Computed values

Compound	System	Functional	Remark	b(⁹¹Zr) (axial hf coupling, A∥ = a + 2b) [MHz]
m-ZrO2	point defect Bi(Zr), charge 0, spin 1/2, about C1 symmetry, nucleus: Zr with 7 O at 2.05 to 2.28 Å, 3.95 Å from the atom with the most spin	hybrid DFT (HSE06)	this charge is never the stable one; the isotropic part lacks core polarization	-1.34